Calculated properties

| Formula | Symmetry | System | Functional | Electron work function [eV] |
|---|---|---|---|---|
| Al3AgY4 | #123 | (110) surface, 5.0 Å film | EV93 | 2.71 |
| Mo6Ti | #69 | (001) surface, 15.4 Å film | N12 | 4.25 |
| Y5RuAg4 | - | (101) film, about 10 Å thick (on the ordered crystal's own axes), with Au for the outermost Ag | MGGAC | 3.57 |
| Sc2Ge | P4/nmm | (100) surface, 10.1 Å film | r²SCAN | 3.24 |